DFT results

When a free-standing (-101) film of 8 cation layers cut from monoclinic (P21/c) HfO2 (at +3% biaxial strain, bare) is calculated with HSE06 on r2SCAN+rVV10 geometries (remark: this method missed its lab check; the k-mesh can miss a band edge), the ionisation potential from the bulk valence band maximum averaged over the two faces is 7.22 eV.
When a substrate-free ZrO2 film 5 cation layers thick, cut parallel to the (111) plane of the monoclinic P21/c crystal (1-by-2 cell, both faces clean) is calculated with r2SCAN+rVV10 (remark: not checked against measurements; the k-mesh can miss a band edge), the ionization energy averaged over both surfaces is 7.11 eV, the average electron affinity (EA) of the top and bottom surfaces is 2.88 eV and the calculated bandgap energy (counting any surface states) is 4.2 eV.
When a substrate-free Hf0.5Zr0.5O2 film 8 cation layers thick, cut parallel to the (110) plane of the monoclinic P21/c crystal (Hf and Zr ordered in alternating planes, 3 × (O → 2 F) per face per 38 Å² surface cell) is calculated with one-shot HSE06 on r2SCAN+rVV10 orbitals and geometries (remark: this method missed its lab check; the k-mesh can miss a band edge), the ionization energy from the bulk VBM at the surface with the higher vacuum level is 10.62 eV and the IE from the bulk valence band edge (lower-E_vac face) is 10.45 eV.